{"formula": "GaAlN2", "sg": "Pm", "case": "-1.5% biaxial strain in the (100) plane", "xc": "GGA-PBEsol", "theoretical minimum direct band gap [eV]": 2.547}
{"formula": "A15 V3Ga", "sg": "Pm-3n", "case": "+1% biaxial strain in the (001) plane", "xc": "GGA-PBE", "mass per unit volume [g cm⁻³]": 6.694, "avg. NN distance rNN [Å]": 2.436, "shortest center-to-vertex distance in the Ga coordination polyhedron [Å]": 2.667, "maximum first-shell Ga–neighbour separation r_max [Å]": 2.690, "(001) out-of-plane strain [%]": -1.320, "expt.": "unstrained V3Ga (Pm-3n): density = 6.64 g/cm³ (x-ray lattice parameters)"}
{"formula": "berlinite (aluminium orthophosphate)", "case": "using the GaPO4 cell parameters", "xc": "GGA-PBEsol", "remark": "without LO-TO splitting", "maximum zone-center phonon frequency (no LO-TO splitting) [cm⁻¹]": 1201}
{"formula": "YB6", "sg": "Pm-3m", "xc": "r²SCAN", "remark": "without LO-TO splitting", "maximum zone-center phonon frequency (no LO-TO splitting) [cm⁻¹]": 1354}
{"formula": "AlVSe4", "sg": "No. 82", "case": "under biaxial strain of +2.4% in the (001) plane, other dimensions fixed", "xc": "GGA-PBEsol", "energy difference ΔE with respect to the unstrained lattice [meV/atom]": 2.757, "mean in-plane stress σ∥ (positive = tensile) [GPa]": 0.787}
{"formula": "plumbous chloride (PbCl2)", "case": "2D slab", "xc": "GGA-PBEsol", "mean in-plane stiffness (2D Young's modulus) [N/m]": 15.79}
{"formula": "ScInAlN3", "sg": "P3m1", "case": "+0.5% biaxial strain in the (0001) plane", "xc": "GW (G0W0@PBE)", "theoretical minimum direct band gap [eV]": 3.421}
{"formula": "GeSi2O6", "sg": "No. 5", "case": "biaxially strained by -1.5% in the (001) plane", "xc": "CHGNet 0.3.0 (machine-learned potential)", "energy difference ΔE with respect to the unstrained lattice [meV/atom]": 1.208, "mean in-plane stress σ∥ (positive = tensile) [GPa]": -0.957}
{"formula": "Li2HgSn", "sg": "No. 216", "xc": "GGA-PBEsol", "remark": "without LO-TO splitting", "maximum zone-center phonon frequency (no LO-TO splitting) [cm⁻¹]": 287}
{"formula": "KCu3MnS4", "sg": "No. 215", "xc": "MACE-MPA-0 (machine-learned potential)", "remark": "without LO-TO splitting", "maximum zone-center phonon frequency (no LO-TO splitting) [cm⁻¹]": 386}
{"formula": "RbNaCO3", "sg": "No. 156", "case": "ε_[0001] = -1%, uniaxial", "xc": "PET-OMAD-S (machine-learned potential)", "energy difference ΔE with respect to the unstrained lattice [meV/atom]": 0.150, "σ_uniaxial (tensile > 0) [GPa]": -0.302}
{"formula": "CaAg2GeO4", "sg": "No. 121", "case": "ε_[100] = +0.8%, uniaxial", "xc": "GGA-PBEsol", "atomic volume [Å³/atom]": 15.0}
{"formula": "aluminium antimonide (AlSb)", "sg": "No. 63", "case": "ε_[010] = -3%, uniaxial", "xc": "GGA-PBE", "lowest optical-branch frequency at the BZ center (negative for an imaginary mode) [cm⁻¹]": 68.06}
{"formula": "D03 Fe3Ga", "sg": "No. 225", "xc": "GGA-PBEsol", "bulk modulus [GPa]": 202}
{"formula": "hexagonal barium dichloride", "case": "-1.5% uniaxial deformation along [11-20], cell otherwise fixed", "xc": "GGA-PBEsol", "remark": "without LO-TO splitting", "maximum zone-center phonon frequency (no LO-TO splitting) [cm⁻¹]": 226}
{"formula": "VMnAs", "sg": "P4/nmm", "xc": "GGA-PBEsol", "total magnetic moment per atom [μ_B/atom]": 0.69}
{"formula": "Ge4S2SeTe", "sg": "No. 6", "case": "ε_[100] = +1%, uniaxial", "xc": "rev-vdW-DF2", "atomic volume [Å³/atom]": 23.8}
{"formula": "Ir2Cu3Al3", "sg": "No. 187", "xc": "GGA-PBEsol", "atomic volume [Å³/atom]": 14.4}
{"formula": "CoNi3Si8", "sg": "No. 221", "case": "under biaxial strain of +1% in the (001) plane, other dimensions fixed", "xc": "GGA-PBE", "avg. NN distance rNN [Å]": 2.344, "shortest center-to-vertex distance in the Si coordination polyhedron [Å]": 2.337, "maximum first-shell Si–neighbour separation r_max [Å]": 2.364}
{"formula": "GeAs2S2Te2", "sg": "I-4m2", "xc": "PET-OMat-S (machine-learned potential)", "lowest optical-branch frequency at the BZ center (negative for an imaginary mode) [cm⁻¹]": -223.4}
{"formula": "ReMoN2O2", "sg": "Pc", "case": "at 6 GPa", "xc": "GGA-PBE", "D(E) averaged from about 0.4 eV below to about 0.4 eV above EF [states/eV per atom]": 0.305}
{"formula": "In3AlP4", "sg": "P-43m", "case": "-1.2% biaxial strain in the (001) plane", "xc": "WC", "hole eff. mass (directional harmonic avg.) [m_e]": 0.229, "energy difference ΔE with respect to the unstrained lattice [meV/atom]": 2.349, "mean in-plane stress σ∥ (positive = tensile) [GPa]": -1.211}
{"formula": "Zr2SiN4", "sg": "No. 6", "xc": "GGA-PBEsol", "Zr-site bond length averaged over the 4 nearest neighbours [Å]": 2.040}
{"formula": "NaSbBr4", "case": "2D slab, using the AgSbBr4 cell parameters", "xc": "HSE", "theoretical minimum direct band gap [eV]": 2.976}
{"formula": "Mg2AgCd", "sg": "No. 225", "case": "ε_[111] = +2%, uniaxial", "xc": "r²SCAN", "D(E) averaged from about 0.2 eV below to about 0.2 eV above EF [states/eV per atom]": 0.256, "Fermi velocity averaged over the Fermi surface [10⁵ m/s]": 13.23}
{"formula": "Nb2Ru3Ag", "sg": "R-3m", "case": "on the lattice of Nb2Co3Ag", "xc": "GGA-PBE", "D(E) averaged from about 0.2 eV below to about 0.2 eV above EF [states/eV per atom]": 1.534}
{"formula": "ordered ZnSe0.5Te0.5", "sg": "No. 1", "xc": "HSE06@PBE", "theoretical band gap Eg [eV]": 1.84, "expt.": "ZnSe0.5Te0.5 (alloy, F-43m): band gap = 2.12 eV"}
{"formula": "PbSrHf2O6", "sg": "No. 25", "xc": "GGA-PBE", "lowest optical-branch frequency at the BZ center (negative for an imaginary mode) [cm⁻¹]": 40.99}
{"formula": "ZrSiC2", "sg": "No. 156", "xc": "GGA-PBEsol", "atomic volume [Å³/atom]": 13.1}
{"formula": "zinc blende hafnium(III) nitride", "xc": "revPBE", "remark": "doubtful", "Fermi velocity averaged over the Fermi surface [10⁵ m/s]": 7.594}
{"formula": "IrCuAl", "sg": "No. 216", "xc": "PET-OMat-S (machine-learned potential)", "Voigt–Reuss–Hill shear modulus [GPa]": 3.16, "E_VRH [GPa]": 9.42, "C11 [GPa]": 161.4, "C12 [GPa]": 158.3, "C44 [GPa]": 5.02, "Poisson's ratio from the Hill-averaged bulk and shear moduli": 0.490}
{"formula": "K2Zn6O7", "sg": "No. 136", "case": "biaxially strained by -0.8% in the (001) plane", "xc": "r²SCAN", "effective mass of electrons [m_e]": 0.27}